DFT results

Within SevenNet-0 (machine-learned potential), trigonal BaCa2CuSi2O8 (P-3m1, #164) (remark: without LO-TO splitting) is found to have a top zone-centre optical mode of 971 1/cm.

rhombohedral Be3CdMg3S7 (R3m, #160) was studied in r2SCAN, where its formation enthalpy equals -1.23 eV per atom.

Within r²SCAN+D3(BJ), C4H5BrClN3 (P-1) (at 1.5 GPa) is found to have an a-axis length of 5.766 Å, a cell parameter along the b axis of 6.903 Å, a c-axis lattice parameter of 8.075 Å, a crystal density of 2.304 g/cc, a mean distance to the closest neighbouring atom of 1.238 Å and a shortest bond length from Br to its first coordination sphere of 1.879 Å.

Within sX-LDA, orthorhombic ordered NaIn0.5Ga0.5Te2 (Amm2, #38) (remark: doubtful) is found to have a directionally averaged hole effective mass (harmonic mean) of 1.046 m₀.

cubic CaLu2O4 (Fd-3m, #227) was studied in AM05, where its bulk modulus B equals 122 GPa.

tetragonal InMn2Rh3 (P4/mmm, #123) was studied in PBEsol+DMFT, where its maximum long-time d-shell magnetic moment in the paramagnetic phase equals 3.823 μB and its largest equal-time local magnetic moment of any d shell equals 3.950 μB.

orthorhombic LaBiSc2O6 (Pmn21, #31) was studied in r2SCAN, where its crystal density equals 6.668 g/cc, its mean distance to the closest neighbouring atom equals 2.149 Å, its a-axis length equals 8.085 Å, its cell parameter along the b axis equals 5.853 Å, its c-axis lattice parameter equals 5.619 Å and its average Sc-site bond length (6 nearest neighbors) equals 2.123 Å.

Within HSE06, BaAg2SnSe3Te (P1) (-2% biaxial strain in the (001) plane) is found to have a calculated lowest direct band-gap energy E_dir of 1.142 eV, an elastic strain energy of 3.559 meV atom⁻¹ and an average in-plane stress (σ_xx + σ_yy)/2 (tensile > 0) of -0.917 GPa.

Ga4Al2AsSb5 (C2) (-1% biaxial strain in the (001) plane) was studied in r2SCAN, where its average volume per atom equals 27.6 Å³ per atom.

Experiment gives CdMn2O4 (I41/amd) a density of 5520 kg/m³. Within HSE06, CdMn2O4 (Imma) is found to have a crystal density of 5.721 g/cc, a mean distance to the closest neighbouring atom of 1.962 Å, an a-axis length of 5.943 Å, a cell parameter along the b axis of 6.133 Å, a c-axis lattice parameter of 9.120 Å and a mean first-shell distance at the Mn site of 1.997 Å.

tetragonal IrPd (I41/amd, #141) (cell parameters taken from IrNi) was studied in HSE06, where its density of states within about 0.2 eV of the Fermi energy equals 0.647 states/eV per atom, its avg. Fermi velocity v_F equals 6.137 10⁵ m/s, its Hill-averaged shear modulus G_H equals 223.3 GPa, its Young's modulus (Voigt–Reuss–Hill average) equals 595.8 GPa, its elastic stiffness constant C11 equals 806.6 GPa and its elastic stiffness constant C12 equals 564.6 GPa.

tetragonal Cr8Co (I4/mmm, #139) (-1.2% [100] uniaxial strain) was studied in PBEsol, where its c-axis lattice parameter equals 2.827 Å, its crystal density equals 7.930 g/cc, its mean distance to the closest neighbouring atom equals 2.413 Å, its shortest bond length from Cr to its first coordination sphere equals 2.397 Å, its d_max from Cr to its first coordination shell equals 2.450 Å and its ⟨ε_⊥⟩ equals 0.349 %.

tetragonal FePtCu2 (I-4m2, #119) was studied in TASK, where its net magnetization equals 0.95 μB per atom.

Within SCAN+rVV10, cubic BaSb (Fm-3m, #225) is found to have a density of states within about 0.2 eV of the Fermi energy of 1.537 states/eV per atom, an avg. Fermi velocity v_F of 3.725 10⁵ m/s and a ΔE relative to P-62m of 357.4 meV atom⁻¹.

In experiments on unstrained CaTiO3 (orthorhombic perovskite, Pnma), the smallest direct gap is 3.5 eV (Gamma-Gamma, approximate). Within GW (G₀W₀@HSE06), tetragonal CaTiO3 (I4/mcm) (-1.5% uniaxial strain along [110]) is found to have a calculated lowest direct band-gap energy E_dir of 4.441 eV.

hexagonal TiIrGa (P63/mmc, #194) was studied in rSCAN, where its average volume per atom equals 14.7 Å³ per atom.

Within N12-SX, rhombohedral ordered TlGaS1.5Se0.5 (R3m, #160) is found to have a calculated band gap E_g of 0.88 eV.

Within r2SCAN, La2SbSe (Fd-3m) (+2.4% biaxial strain in the (001) plane, other dimensions held) is found to have a density of states within about 0.4 eV of the Fermi energy of 0.479 states/eV per atom, an elastic strain energy of 17.44 meV atom⁻¹ and an average in-plane stress (σ_xx + σ_yy)/2 (tensile > 0) of 3.440 GPa.

tetragonal B2PAs (I-42d, #122) (+1.6% [001] uniaxial strain) was studied in r²SCAN+rVV10, where its effective mass of electrons equals 0.29 m₀.

tetragonal CrRhPd6 (P4/mmm, #123) (under biaxial strain of -3% in the (110) plane, other dimensions fixed) was studied in PBEsol, where its net magnetization equals 0.00 μB per atom.

Within PET-MAD-S 1.6 (machine-learned potential), Cu4Ga4SeSTe6 (Pm) is found to have a lowest optical phonon frequency at Γ (imaginary shown as negative) of -48.90 1/cm.

Y4Ir7Ge6 (Im-3m) was studied in r²SCAN+SOC, where its average volume per atom equals 17.2 Å³ per atom.

Within WC, cubic ordered RbMg0.5Cd0.5F3 (Fm-3m, #225) ((001) biaxial strain, ε = -2%) is found to have a calculated lowest direct band-gap energy E_dir of 5.023 eV.

tetragonal Sc4ZrFe5 (P4/mmm, #123) (at 6 GPa) was studied in PBEsol, where its bulk modulus B equals 151 GPa.

Sc3Pt2Ga (Immm) (-1% biaxial strain in the (010) plane) was studied in r2SCAN, where its average volume per atom equals 18.6 Å³ per atom.

Within PET-OMat-S (machine-learned potential), Ga4PAsSb2 (Cm) is found to have an average volume per atom of 26.1 Å³ per atom.

Within HSE06, monoclinic Cs2NiTe2 (C2/m, #12) is found to have a calculated lowest direct band-gap energy E_dir of 2.193 eV.

Within optB86b-vdW, tetragonal SbTeO (I4/mmm, #139) is found to have a density of states within about 0.2 eV of the Fermi energy of 0.206 states/eV per atom.

Within r2SCAN, orthorhombic MgY2Se4 (Fmm2, #42) (remark: doubtful: a label or description may not fit the structure that was computed) is found to have a ΔE vs. I-4 order of -157.9 meV atom⁻¹.

rhombohedral MgCN2 (R-3m, #166) was studied in r2SCAN, where its effective mass of electrons equals 0.94 m₀.

orthorhombic AgAlO2 was studied in TM, where its effective mass of electrons equals 0.36 m₀.

monoclinic ordered CuGa0.5Al0.5SSe (C2, #5) was studied in SCAN, where its effective mass of electrons equals 0.17 m₀.